Calculated properties

Compound  Symmetry  Case  Method  Remark  Isotropic ³¹P hyperfine coupling a [MHz]  Axial ³¹P hyperfine coupling b (A∥ = a + 2b) [MHz]
zinc-blende GaP  F-43m  Te on P's site next to a vacancy of P, charge +1, spin 1/2, about C1 symmetry, nucleus: P with 4 Ga at 2.35 to 2.36 Å, 5.91 Å from the atom with the most spin  r²SCAN on HSE06 geometries  this charge is never the stable one; the isotropic part lacks core polarization  103  10.4